DFT results

| Crystal | Case | Method | Remark | Result |
|---|---|---|---|---|
| the Σ9 (221)[1-10] symmetric tilt grain boundary in CsCl-type RhAl | - | RPBE | not checked against measurements | grain boundary energy 1.317 J m-2 |
| the Σ19 (116)[1-10] symmetric tilt grain boundary in rock-salt MgO | - | hybrid DFT (HSE06) | not checked against measurements | grain boundary energy 2.174 J m-2 |
| the (133) twin boundary in C54 TiSi2 | with a the shortest axis and c the longest | DFT (r2SCAN) | not checked against measurements | grain boundary energy 0.612 J m-2; area-normalized excess volume 0.06 Å |
| Σ3 [1$\bar{1}$0] asymmetric tilt grain boundary with boundary planes (441) and (225) in bcc Ta | - | DFT (r2SCAN) | this method missed its lab check; a lower structure may exist; may depend on the cell's size | grain boundary energy 1.210 J m-2; BFV (boundary free volume per unit area) 0.23 Å |
| the Σ5 (110)/(7-10)[001] asymmetric tilt grain boundary in fcc Rh | - | RPBE | the same calculation in r2SCAN missed its lab check | grain boundary energy 1.444 J m-2 |
| twin boundary along (321) in the β phase of tin | - | DFT (r2SCAN) | this method missed its lab check; r2SCAN puts another bulk phase lower; the boundary is a wide layer; sensitive to the k-points | grain boundary energy 0.223 J m-2; BFV (boundary free volume per unit area) 0.28 Å |
| 70° (10 $\bar{6}$ $\bar{4}$ 1)/(8 $\bar{6}$ $\bar{2}$ $\bar{9}$) asymmetric GB in hcp Ru | - | DFT (r2SCAN) | not checked against measurements | grain boundary energy 2.21 J m-2 |
| Σ5 (310)[001] symmetric tilt grain boundary in CsCl-type IrAl | - | DFT (r2SCAN) | not checked against measurements | grain boundary energy 1.368 J m-2; BFV (boundary free volume per unit area) 0.50 Å |
| (110) TB in MnP-type NiSi | - | RPBE | not checked against measurements | grain boundary energy 0.546 J m-2 |
| (323) twin interface in C11b MoSi$_{2}$ | - | DFT (r2SCAN) | not checked against measurements | grain boundary energy 1.645 J m-2; area-normalized excess volume 0.18 Å |
| (107) symmetric tilt grain boundary with tilt axis [010] in C11b WSi$_{2}$ | - | DFT-PBEsol | not checked against measurements | grain boundary energy 2.290 J m-2 |
| the Σ5 (001) twist grain boundary in fcc Ag | - | RPBE | the same calculation in r2SCAN missed its lab check | grain boundary energy 0.362 J m-2 |